Computed values

| compound | case | theory | remark | interaction energy (2.2 Å apart) [eV] |
|---|---|---|---|---|
| Ti–Sn pair (neutral atoms, isolated) | lowest electronic state found, relative to the separate atoms | scalar-relativistic MP2 | not checked against measurements; less sure, as one determinant describes the pair poorly | 0.269 |